Q: What does LAK on r²SCAN geometries give for an O atom (bonded to 1 In, 1 Ga and 2 Zn; 3.99 Å from the defect) at interstitial H (charge -1; as a hydroxyl; nearest metals Zn at 2.7 Å, In at 2.8 Å, Ga at 2.8 Å, In at 3.0 Å and Zn at 3.1 Å) in a-InGaZnO<sub>4</sub> (low density, 5.24 g/cc) (remark: such values missed their lab check; a learned potential made the glass; metals trap two of the electrons, and in HSE06 such forms are almost never as stable as charge +1; includes a lasting rearrangement of the glass)?
A: The ¹⁷O quadrupolar coupling constant C_Q is 1.23 MHz.

Q: What does HSE06 on r²SCAN geometries give for an O atom (bonded to 2 In and 1 Ga at 1.95 to 2.13 Å) in amorphous In-Ga-Zn oxide (In:Ga:Zn = 2:2:1) (defect-free, quenched sample 8) (remark: such values missed their lab check; a learned potential made the glass)?
A: The ¹⁷O quadrupolar coupling constant C_Q is 3.27 MHz.